Simulation summary

compound  symmetry  case  theory  remark  computed band-gap energy [eV]
Ca₄Rh₂Au₂CN  No. 139  on the lattice of Sr4Rh2Au2CN  DFT (PBEsol)  -  0.00
WGeO₄  No. 52  -2% biaxial strain in the (001) plane  DFT (PBEsol)  -  1.14
Mn₃CoMoGe₃  No. 182  -  PBEsol+DMFT  -  0.00
MnH₂ (manganese dihydride)  No. 139  at 5 GPa  MS-B86bl  not the ground state  0.00